Within r2SCAN meta-GGA, a (213)-oriented Rh<sub>2</sub>HfSc surface (#139) is found to have a specific surface energy of 1.73 J m-2. Within r2SCAN meta-GGA, a (041)-oriented orthorhombic Sn₄NiEr surface (Cmmm) (NM calculation) is found to have a specific surface energy of 0.73 J m-2. Within r2SCAN meta-GGA, the (001) surface of AgCuCdSiTe4 (I-4) (remark: may be polar) is found to have a specific surface energy of 0.45 J m-2. Within r2SCAN+rVV10, a (10-1)-oriented C<sub>6</sub>O<sub>3</sub>N<sub>6</sub> surface (#4) is found to have a specific surface energy of 0.15 J m-2. a (311)-oriented PaN surface (#225) was studied in r2SCAN meta-GGA, where its specific surface energy equals 2.15 J m-2. Within DFT (PBEsol), a (101)-oriented Bi<sub>2</sub>GaIn surface (#115) is found to have a specific surface energy of 0.38 J m-2. a (100)-oriented Cu<sub>8</sub>K<sub>3</sub>Te<sub>2</sub>S<sub>4</sub> surface (#12) was studied in r2SCAN+rVV10, where its specific surface energy equals 0.34 J m-2. a (011)-oriented La<sub>2</sub>OSe<sub>2</sub> surface (#14) was studied in r2SCAN+rVV10, where its specific surface energy equals 0.73 J m-2. Within r2SCAN meta-GGA, a (001)-oriented Ga<sub>2</sub>CaSe<sub>4</sub> surface (#70) is found to have a specific surface energy of 0.40 J m-2. a (100)-oriented sulvanite NbCu<sub>3</sub>Se<sub>4</sub> surface (#215) was studied in r2SCAN+rVV10 (remark: may be polar), where its specific surface energy equals 0.78 J m-2. a (11-20)-oriented Chevrel-phase Mo<sub>6</sub>PbS<sub>8</sub> surface was studied in r2SCAN meta-GGA, where its specific surface energy equals 0.50 J m-2. a (210)-oriented CoFeSi surface (#62) was studied in r2SCAN meta-GGA, where its specific surface energy equals 1.83 J m-2. Within r2SCAN meta-GGA, a (103)-oriented CuWTi surface (#129) is found to have a specific surface energy of 2.59 J m-2. Bi₂MgSnO₆(001) (P2₁/c) was studied in r2SCAN+rVV10, where its specific surface energy equals 1.13 J m-2. Within DFT (PBEsol), a (110)-oriented alpha-WB surface (#141) is found to have a specific surface energy of 2.77 J m-2. a (111)-oriented MoTa<sub>5</sub> surface (#123) was studied in r2SCAN meta-GGA, where its specific surface energy equals 2.85 J m-2.